Task: estimate the transition-state theory on ωB97M-V//r²SCAN+rVV10 result for the reaction Ga(CH3)3(g) + H* → Ga(CH3)2* + CH4(g) (exchange with a surface group; the molecule's C atom bonds to the surface group's H atom, and the rest of the molecule stays on the surface) at a surface P atom on H-covered, 2×2-reconstructed GaP(001) surface (one H on each dimer, 1.18 nm² cell) (remark: not checked against measurements).
Answer: base-10 logarithm of the per-site rate (s⁻¹, per free site) of barrier crossing from the gas at 1 Torr and 400 °C -2.8, base-10 logarithm of the per-site rate (s⁻¹, per free site) of barrier crossing from the gas at 1 Torr and 550 °C -2.3, base-10 logarithm of the per-site rate (s⁻¹, per free site) of barrier crossing from the gas at 1 Torr and 700 °C -1.9, log10(k/s⁻¹) from the adsorbed state at 400 °C 3.6, log10(k/s⁻¹) from the adsorbed state at 550 °C 5.2 and log10(k/s⁻¹) from the adsorbed state at 700 °C 6.3

Task: estimate the HSE06-D3(BJ)//r²SCAN+rVV10 result for the etch reaction GaF3(s) + CH3CN(g) → GaF3(CH3CN)(g) of GaF3(s) (space group R-3c) (remark: only r2SCAN+rVV10 has a lab check's verdict).
Answer: overall ΔE per removed atom 1.33 eV

Task: estimate the B3LYP-D4/C-PCM result for the aqueous cleavage of the Sn-O bond of Sn(OH)3-OSn(OH)2CH3 (a cluster model of a tin-oxo resist) by acid hydrolysis with H3O⁺ (3 further explicit waters, etchant at 1 mol/L, hydrolysis) (remark: this method missed its lab check; the metal has fewer neighbors than in many solids, so may react far more easily than its film; the metal may hold too few waters; ωB97M-V's barriers on metals are below measured ones; forms with a further bridge, which can be much lower, were left out).
Answer: ΔG(lower → upper point) at T = 25 °C using the barrier-determining pair from ωB97M-V 23.3 kJ mol⁻¹

Q: What does optB86b-vdW give for PtSSe (Se-Pt-S from the top) on PtSe2 in the AbC AbC stacking (sites lettered from the bottom, anions in capitals, strained to a common lattice) (remark: not checked against measurements)?
A: The ΔV (top vacuum − bottom vacuum) is 399.7 mV, the interlayer C-mode frequency (rigid-layer approximation) is 28.8 cm^-1 and the rigid-layer breathing mode frequency is 28.3 cm^-1.

Q: What does PBEsol (partly with r²SCAN force constants) + T-matrix and Boltzmann transport give for Ge_{Zn} in rhombohedral ZnInGaO4 (space group R3m) (ordered model, charge +2, no free-carrier scattering, 1e20 defects/cm³) (remark: the same calculation in r2SCAN missed its lab check on dopants that give free carriers; the defect's scattering is probably a little low; the real, disordered material conducts heat much less well)?
A: The defect contribution to the mean phonon scattering rate at 1 THz is 0.46 ns⁻¹ and the defect contribution to the mean phonon scattering rate at 1.5 THz is 3.8 ns⁻¹.

Task: estimate the TASK result for nitrogen on the oxygen site near the interface of a-HfO2 on a-InGaZn4O7 (6.5 Å into the amorphous InGaZn4O7 from interface 2, at a site bonded to 1 Ga + 1 In + 2 Zn) (remark: one site in one model; a metastable level in HSE06; the glass itself may hold the carrier; includes a wider rearrangement of the stack; not converged with the cell's size; the same calculation in HSE06 missed its lab check).
Answer: +2/+1 trap level above the valence band edge of amorphous InGaZn4O7 1.27 eV

Task: estimate the rev-vdW-DF2 result for IrCl(CO)3 adsorbed on Ir(111) with an Cl precoverage of 6.8 nm⁻² (1.03 nm² cell) (remark: this method missed its lab check on clean surfaces).
Answer: adsorption energy, with more negative values meaning stronger binding -1.72 eV

Task: estimate the RPBE//rev-vdW-DF2 result for the SiH2Cl–H bond-breaking step SiH3Cl* → SiH2Cl* + H* on Si-terminated CoSi2(111) with 3.4 acac nm⁻² preadsorbed (1.49 nm² cell, acac: acetylacetonate) (remark: the layer has a lower arrangement that the search missed; a lower path, on which other bonds change too, may exist; a lower path may have been missed; DFT didn't follow the whole path).
Answer: energy of the activated complex relative to the reactant in the gas phase 2.11 eV

Task: estimate the r²SCAN+rVV10 result for P21/c Hf0.5Zr0.5O2 with N substituting on 3.12% of anion sites, charge-balanced by O vacancies at 1.56% site concentration (clamped to the polar phase's (111) plane at +2% biaxial strain, in its own lowest orientation, one quasi-random Hf16Zr16O61N2 cell).
Answer: effective coordination number around N 3.8 and mean bond length at N sites 2.118 Å

Q: What does DFT-r2SCAN give for an O atom (bonded to 2 In, 1 Ga and 1 Zn; 3.50 Å from the defect) at an O vacancy with one H 2.7 Å away (charge -1; as H on metal; the missing O was bonded to 1 In, 1 Ga and 1 Zn; the metals nearest to the vacant site are Zn at 1.8 Å, In at 1.8 Å, In at 2.8 Å, In at 2.9 Å and Ga at 3.1 Å) in amorphous mixed oxide of indium, gallium and zinc in the atomic proportions 4:2:3 (remark: not checked against measurements; a learned potential made the glass; metals trap two of the electrons, and in HSE06 such forms are almost never as stable as charge +1; without the cell's charged background, about 0.2 eV higher per unit of positive charge; with the core hole its sign may differ)?
A: The initial-state ΔBE(O 1s) vs. the O mean in the defect-free film is -0.14 eV and the initial-state chemical shift of the O 1s XPS binding energy from the same atom's defect-free value is -0.06 eV.

Task: estimate the rev-vdW-DF2 result for CCCHCHCO* dissociation into CHCHCC* and CO* on Rh(100) (remark: not checked against measurements).
Answer: ΔE_rxn (species adsorbed separately) -0.46 eV

Q: What does PBEsol on HSE06 geometries give for Ni_{Si} in zinc-blende SiGe (an ordered alloy, charge -2, spin 1, about C3v symmetry, nucleus: Si with 4 Ge at 2.40 to 2.41 Å, 3.87 Å from the atom with the most spin, mean of 6 alike) (remark: not a gapped ground state in this method; the isotropic part lacks core polarization)?
A: The isotropic ²⁹Si hyperfine parameter A_iso is -14.4 MHz and the anisotropic part b of the silicon-29 hyperfine interaction (where A∥ = a + 2b) is -1.93 MHz.

Task: estimate the DFT-HSE06 result for a near-interface Si dangling bond with three O back-bonds at SiO2/Si-strained Si0.75Ge0.25(110) (4.3 Å into the amorphous SiO2 from interface 2, total charge 0, reaction: Si• + HCl → Si-Cl + H) (remark: one path at one site in one model; an end point may not be fully relaxed; a higher saddle may be missing; not checked against measurements).
Answer: transition-state energy relative to the isolated neutral dangling bond and gas-phase HCl 1.55 eV

Task: estimate the r²SCAN+rVV10 result for wz-AlN:In,La with 4.17% In and 4.17% La as percentages of all cation sites (stress-free, one quasi-random Al44In2La2N48 cell, uniform polarization reversal through the layered hexagonal structure) (remark: not checked against measurements).
Answer: polarization switching barrier 274.7 meV per formula unit, ΔE(reversed − initial), same dopant site occupancy 1.2 meV per formula unit and c-axis spontaneous polarization, half the polarization change on switching 129.8 μC/cm²

Task: estimate the DFT-r2SCAN result for an O atom (bonded to 3 Ga at 1.85 to 2.10 Å) (the lower in coupling of 2 such) in a-InGaO (In:Ga = 1:5) (defect-free, quenched sample 6) (remark: such values missed their lab check; a learned potential made the glass).
Answer: ¹⁷O quadrupolar coupling constant C_Q 4.29 MHz and EFG asymmetry parameter η 0.85

Task: estimate the HISS result for Rh_{Ti} in rutile (TiO2) (net spin 3 μB at charge +2 and 2 μB at charge +1) (remark: the carrier changes its orbital on the way; depends on the cell's size; from an extrapolated curve; such barriers missed their lab check, and real ones can be far lower).
Answer: Marcus-theory energy barrier to electron capture, initial charge +2 1.22 eV